Simulation summary

compound; system; method; remark; result
amorphous Al2O3 with 7.2 OH per nm²; "reaction O-H* + Hf(NMe2)4 → O-Hf(NMe2)3* + HNMe2 (Hf(NMe2)4 = tetrakis(dimethylamido)hafnium) at a full inhibitor layer of ethanol (bound by EtOH + OH* → C2H5O* + H2O; 5.4 per nm²), less one molecule per cell,, 1.11 nm² cell"; rev-vdW-DF2//r2SCAN+rVV10; "not checked against measurements; from a constrained structure, not a true saddle; one patch of a glass that a learned potential made; the slab has a lower form"; "transition-state level, with the zero of energy at the separated reactants 0.73 eV; surface reaction barrier starting from the adsorbed state 1.50 eV"
clean Cu(111); "reaction RuO4 → RuO3* + O* at a full inhibitor layer of acetic acid (bound by AcOH → C2H3O2* + ½ H2; 6.7 per nm²), less one molecule per cell,, 1.48 nm² cell"; rev-vdW-DF2//r2SCAN+rVV10; "not checked against measurements; the inhibitors move aside, over an unknown barrier"; "transition-state level, with the zero of energy at the separated reactants -0.39 eV; surface reaction barrier starting from the adsorbed state 1.16 eV; ΔE_TS = E_TS(with inhibitor) − E_TS(without inhibitor), best site on each surface 1.41 eV; final-state energy with products adsorbed, relative to reactants at infinite separation -0.46 eV"
hydroxylated monoclinic ZrO2 (-111) surface with a bridging OH density of 4.5 nm⁻²; "reaction O-H* + Ru(EtCp)2 → O-Ru(EtCp)* + EtCpH (Ru(EtCp)2 = bis(ethylcyclopentadienyl)ruthenium) at a full inhibitor layer of butanal (bound by butanal + H* → C4H9O*; 3.0 per nm²), 1.33 nm² cell"; rev-vdW-DF2//r2SCAN+rVV10; "not checked against measurements; from a constrained structure, not a true saddle"; "transition-state level, with the zero of energy at the separated reactants 3.19 eV; surface reaction barrier starting from the adsorbed state 3.73 eV; ΔE_TS = E_TS(with inhibitor) − E_TS(without inhibitor), best site on each surface 2.30 eV"
bare W(110); "reaction [C2H5S]* + Hf(NMe2)4 → NMe2* + [C2H5S]Hf(NMe2)3 (Hf(NMe2)4 = tetrakis(dimethylamido)hafnium) at a full inhibitor layer of diethyl sulfide (bound by Et2S → C2H5S* + C2H5*; 2.7 per nm²), less one molecule per cell,, 1.48 nm² cell"; r2SCAN+rVV10; "not checked against measurements; from a constrained structure, not a true saddle; the products lie above the transition state"; transition-state level, with the zero of energy at the separated reactants 0.40 eV
clean Ru(0001); "reaction [CH3S]* + HfCp(NMe2)3 → NMe2* + [CH3S]Hf(C5H5)(NMe2)2 (HfCp(NMe2)3 = (cyclopentadienyl)tris(dimethylamido)hafnium) at a full inhibitor layer of methanethiol (bound by MeSH → CH3S* + ½ H2; 6.3 per nm²), less one molecule per cell,, 1.57 nm² cell"; optB88-vdW//r2SCAN+rVV10; "not checked against measurements; an unconfirmed saddle"; "transition-state level, with the zero of energy at the separated reactants 1.62 eV; surface reaction barrier starting from the adsorbed state 2.50 eV"
amorphous SiO2 with 4.1×10¹⁴ OH/cm²; "reaction O-H* + Hf(NEtMe)4 → O-Hf(NEtMe)3* + HNEtMe (Hf(NEtMe)4 = tetrakis(ethylmethylamido)hafnium) at a full inhibitor layer of trimethoxy(propyl)silane (bound by Si(nPr)(OMe)3 + H* → SiC5H13O2* + CH4O; 2.8 per nm²), less one molecule per cell,, 1.45 nm² cell"; optB88-vdW//r2SCAN+rVV10; "not checked against measurements; from a constrained structure, not a true saddle; one patch of a glass that a learned potential made; the slab has a lower form"; transition-state level, with the zero of energy at the separated reactants -1.47 eV
β-Si3N4(0001) with 6.0 OH/nm² and 6.0 NH/nm²; "reaction O-[C3H9Si]* + HfCl4 → O-HfCl3* + [C3H9Si]Cl at a full inhibitor layer of (dimethylamino)trimethylsilane (bound by SiMe3(NMe2) + H* → SiC3H9* + C2H7N; 2.0 per nm²), less one molecule per cell,, 1.50 nm² cell"; rev-vdW-DF2//r2SCAN+rVV10; "not checked against measurements; the slab has a lower form"; "transition-state level, with the zero of energy at the separated reactants 1.77 eV; surface reaction barrier starting from the adsorbed state 3.37 eV; final-state energy with products adsorbed, relative to reactants at infinite separation 0.00 eV; overall reaction energy, separated reactants to separated products 0.55 eV"
H-free amorphous silicon oxycarbide with 9 at.% C (Si42C10O64 model); reaction Si-O + HF → Si-F + H-O of one molecule with one Si-O bond, at one 1.63 Å bond picked as typical, with the attacked Si bonded to 4 O, and the leaving O to 2 Si at an angle of 134° to the bond; r2SCAN on r2SCAN+rVV10 geometries; "barely checked against measurements; the glass is a bond-switching model; probably about 0.2 eV too low, to judge by coupled cluster on molecules; the attacked bond doesn't fully break"; "energy of the transition state with respect to the separated reactants (free molecule and glass) 0.88 eV; transition-state energy above the molecule's lowest state beside the bond 1.14 eV"
amorphous HfO2 with 6.7×10¹⁴ OH/cm²; "reaction O-H* + HfCp2Cl2 → O-Hf(C5H5)2Cl* + HCl (HfCp2Cl2 = dichlorobis(cyclopentadienyl)hafnium) at a full inhibitor layer of acetic acid (bound by AcOH + OH* → C2H3O2* + H2O; 6.7 per nm²), less one molecule per cell,, 1.19 nm² cell"; optB88-vdW//r2SCAN+rVV10; "not checked against measurements; a lower path may exist; a surface atom is drawn up, over an unknown barrier; an unconfirmed saddle; one patch of a glass that a learned potential made"; "transition-state level, with the zero of energy at the separated reactants 0.97 eV; surface reaction barrier starting from the adsorbed state 1.94 eV; ΔE_TS = E_TS(with inhibitor) − E_TS(without inhibitor), best site on each surface 1.65 eV"
OH-terminated disordered RuO2 layer on Ru(0001) at 3.8 OH/nm², modelling native ruthenium oxide; "reaction Hf(NMe2)4 → C8H23HfN4* + H* (by C-H scission; Hf(NMe2)4 = tetrakis(dimethylamido)hafnium), 1.57 nm² cell"; RPBE//r2SCAN+rVV10; "r2SCAN+rVV10 missed its lab check on barriers; its electronic state is in doubt; one patch of a glass that a learned potential made"; transition-state level, with the zero of energy at the separated reactants 1.25 eV
hydrogenated amorphous silicon carbon nitride (SiCN:H) with 39 at.% H (model composition Si36N22C28H54); reaction Si-C + HF → Si-F + H-C of one molecule with one Si-C bond, mean over 3 typical bonds; PBE0-D3(BJ) on r2SCAN+rVV10 geometries; "barely checked against measurements; the glass is a bond-switching model; probably about 0.2 eV too low, to judge by coupled cluster on molecules"; "energy of the transition state with respect to the separated reactants (free molecule and glass) 1.85 eV; transition-state energy above the molecule's lowest state beside the bond 2.26 eV"
hydrogenated amorphous silicon carbon nitride (SiCN:H) with 21 at.% H (model composition Si46N32C26H28); reaction Si-C + H2O → Si-OH + H-C of one molecule with one Si-C bond, mean over 3 typical bonds; rev-vdW-DF2 on r2SCAN+rVV10 geometries; "barely checked against measurements; the glass is a bond-switching model; this glass's gap and easiest reactions may be those of defects; probably about 0.2 eV too low, to judge by coupled cluster on molecules; many such bonds gave no path"; energy of the transition state with respect to the separated reactants (free molecule and glass) 1.70 eV
TiN(111) with θ(O) = 1 at the next N sites and θ(H) = 1/3 on top of the O; reaction O-H* + MoOCl4 → O-MoOCl3* + HCl, 0.93 nm² cell; r2SCAN+rVV10; "this method missed its lab check on barriers; a lower path may exist"; transition-state level, with the zero of energy at the separated reactants -1.37 eV
clean Mo(110); "reaction [C4H9S]* + MoO2(acac)2 → acac* + [C4H9S]MoO2(acac) (MoO2(acac)2 = bis(acetylacetonato)dioxomolybdenum) at a full inhibitor layer of butanethiol (bound by BuSH → C4H9S* + ½ H2; 5.9 per nm²), 1.54 nm² cell"; r2SCAN+rVV10; "not checked against measurements; a structure isn't fully relaxed; from a constrained structure, not a true saddle; its electronic state is in doubt"; "transition-state level, with the zero of energy at the separated reactants 5.75 eV; surface reaction barrier starting from the adsorbed state 6.57 eV"
hydrogenated a-SiC containing 42 atom % H (Si40C44H60 supercell); reaction Si-Si + NH3 → Si-NH2 + H-Si of one molecule with one Si-Si bond, at one 2.33 Å bond picked as typical, with the attacked Si bonded to 1 H, 1 C and 2 Si, and the leaving Si to 3 C and 1 Si at angles of 99°, 103° and 114° to the bond; PBE0-D3(BJ) on r2SCAN+rVV10 geometries; "barely checked against measurements; the glass is a bond-switching model; probably about 0.2 eV too low, to judge by coupled cluster on molecules"; energy of the transition state with respect to the separated reactants (free molecule and glass) 2.73 eV
clean 2×1-reconstructed Si(001) surface with one Sb atom at the nearest like surface site to which the reaction site is not bonded; reaction PH3(g) → PH2* + H* (dissociative adsorption) at the two atoms of one dimer (bare Si and bare Si), 2.36 nm² cell; rev-vdW-DF2//r2SCAN+rVV10; r2SCAN+rVV10 missed its lab check on barriers; "ΔE‡ measured from the infinitely separated reactants -0.43 eV; activation energy of the reverse reaction 1.77 eV"
Cu2O(100) with 5.6×10¹⁴ cm⁻² bridging OH (copper native oxide model); "reaction O-H* + MoCl5 → O-MoCl4* + HCl at a full inhibitor layer of (dimethylamino)trimethylsilane (bound by SiMe3(NMe2) + H* → SiC3H9* + C2H7N; 2.8 per nm²), less one molecule per cell,, 1.43 nm² cell"; optB88-vdW//r2SCAN+rVV10; not checked against measurements; "transition-state level, with the zero of energy at the separated reactants -1.01 eV; surface reaction barrier starting from the adsorbed state 0.81 eV; ΔE_TS = E_TS(with inhibitor) − E_TS(without inhibitor), best site on each surface 0.72 eV; final-state energy with products adsorbed, relative to reactants at infinite separation -1.56 eV; overall reaction energy, separated reactants to separated products -1.18 eV"